First-principles data

In2GaAlSe6 (R3) was studied in MACE-MPA-0 (machine-learned potential) (remark: without LO-TO splitting), where its highest phonon wavenumber at q = 0 (without LO–TO splitting) equals 233 1/cm. Within PET-OMAD-S (machine-learned potential), GaInPSb (Pmm2) (+2% biaxial strain in the (001) plane, other dimensions held) (remark: without LO-TO splitting) is found to have a highest phonon wavenumber at q = 0 (without LO–TO splitting) of 280 1/cm.